Calculations on AgO in P4₂/mmc with DFT-LDA (remark: without LO-TO splitting) yield an ω_max(Γ) of 507 1/cm.